Computed values

LAK gives Rh (metallic rhodium) a bulk modulus of 224 GPa. In the lab, it shows a bulk modulus of 266.5 GPa (300 K).